Computed values

When orthorhombic BaYAgS3 [Cmcm, #63] is calculated with DFT-PBEsol, the calculated lowest direct band-gap energy E_dir is 1.795 eV.
When hexagonal ordered In0.5Ga0.5S0.5Se0.5 [P6_3mc, #186] (shear strain of +2.25% between the [1-100] and [0001] directions) is calculated with r2SCAN+D3(BJ), the calculated lowest direct band-gap energy E_dir is 1.100 eV.
When rhombohedral ordered Mg0.25Zn0.75S0.5Se0.5 [R3m, #160] is calculated with DFT-HSE06, the calculated lowest direct band-gap energy E_dir is 2.643 eV.
We ran DFT-HSE06 on Pt2Cu2AsPS4 [Cm] (at 4 GPa) and found that its calculated lowest direct band-gap energy E_dir is 1.343 eV.